Computed values

Q: What does r2SCAN+rVV10 give for bismuth indium sulfide (BiInS₂) in P2₁/m?
A: The magnetic moment is 0.00 μB per atom.

Q: What does DFT (r2SCAN) give for nickel silicide (Ni₈Si) in I4/mmm?
A: The magnetic moment is 0.43 μB per atom.

Q: What does r2SCAN+U give for Ni5O8 in R-3m?
A: The magnetic moment is 0.00 μB per atom.

Q: What does hybrid DFT (HSE06) give for MnTiO4 in Cmmm?
A: The magnetic moment is 0.00 μB per atom.

Q: What does DFT (r2SCAN) give for Be₂GeO₄ in P1̄?
A: The magnetic moment is 0.00 μB per atom.

Task: estimate the r2SCAN+rVV10 result for rubidium niobium oxide (RbNbO₃) in Pm3̄m.
Answer: magnetic moment 0.00 μB per atom

Q: What does DFT (r2SCAN) give for iron zinc boride (Fe₅ZnB₂) in I4/mcm?
A: The magnetic moment is 1.46 μB per atom.

Q: What does DFT-PBEsol give for magnesium niobium oxide (Mg₇Nb₁₈O₃₆) in Pm?
A: The magnetic moment is 0.00 μB per atom.